Simulation summary

Formula & Symmetry & System & Functional & Remark & Defect formation energy [eV] \\
\hline
tetragonal ZrY$_{2}$N$_{3}$ & I4/mmm & neutral interstitial O (O$_{i}$), 30-atom cell, from the pure elements & optB88-vdW & doubtful: it includes the strain energy of another functional's geometry & -1.6 \\
trigonal PbPtAsO$_{6}$ & P312 & neutral vacant O site (Va$_{O}$), 27-atom cell, from the pure elements & GGA-PBEsol & - & 1.9 \\
Ge10Si3C3 & P3m1 & neutral Si vacancy (next to 4 Ge), 48-atom cell, from the pure elements & HSE06 & doubtful: it includes the strain energy of another functional's geometry & 0.9 \\
orthorhombic ordered Sc$_{0.625}$In$_{0.375}$N & Fmm2 & neutral vacant N site (Va$_{N}$) (site 2 of 4), 32-atom cell, from the pure elements & OFR2 & doubtful: it includes the strain energy of another functional's geometry & 3.4 \\
Sr9In3O2 & P-3m1 & neutral In-on-Sr antisite (12-fold site), 28-atom cell, from the pure elements & HSE06 & doubtful: it includes the strain energy of another functional's geometry & 0.8 \\
rock-salt cerium monoxide & - & neutral interstitial H (H$_{i}$), 32-atom cell, Ce-rich & r²SCAN & - & 0.4 \\
monoclinic Ga$_{8}$N$_{7}$P & Cm & neutral vacant Ga site (Va$_{Ga}$) (site 4 of 6), 32-atom cell, from the pure elements & r²SCAN & - & 3.6 \\
monoclinic HgTi$_{2}$Br$_{4}$ & C2/m & neutral vacant Br site (Va$_{Br}$) (site 2 of 2), 28-atom cell, from the pure elements & LDA & doubtful: it includes the strain energy of another functional's geometry & 3.7 \\
tetragonal Ga$_{2}$NiIr$_{4}$Mg & P4/mmm & neutral Ir on the Ni site (Ir$_{Ni}$), 32-atom cell, from the pure elements & GGA-PBEsol & - & 1.1 \\
tetragonal Sn$_{2}$YMg & P4/mmm & neutral Mg on the Sn site (Mg$_{Sn}$), 32-atom cell, from the pure elements & r2SCAN+SOC & - & 0.2 \\
tetragonal Pt$_{4}$Zr$_{2}$HfSb$_{4}$ & I-42m & neutral vacant Sb site (Va$_{Sb}$) (4-fold site), 33-atom cell, from the pure elements & r²SCAN & - & 4.2 \\
monoclinic ordered SnS$_{0.75}$SeTe$_{0.25}$ & Pm & neutral vacant S site (Va$_{S}$) (site 1 of 3), 24-atom cell, from the pure elements & rVV10 & - & 1.2 \\
tetragonal IrMg$_{2}$Si$_{2}$ & P4/mbm & neutral Si on the Mg site (Si$_{Mg}$), 40-atom cell, from the pure elements & GGA-PBEsol & - & 1.0 \\
hexagonal Li3Sb & P63/mmc & neutral Sb interstitial, under +2.4% of biaxial strain in the (0001) plane, 24-atom cell, Sb-rich & PET-OMat-S+D3(BJ) (machine-learned potential) & - & 0.6 \\
cubic In$_{3}$Ag & Pm-3m & neutral Ag on the In site (Ag$_{In}$) (8-fold site), 24-atom cell, In-rich & GGA-PBEsol & doubtful & -0.3 \\
orthorhombic ordered In$_{0.5}$Al$_{0.5}$P$_{0.75}$As$_{0.25}$ & Fmm2 & neutral Al on the In site (Al$_{In}$), 32-atom cell, from the pure elements & r2SCAN+SOC & doubtful: it includes the strain energy of another functional's geometry & -0.6 \\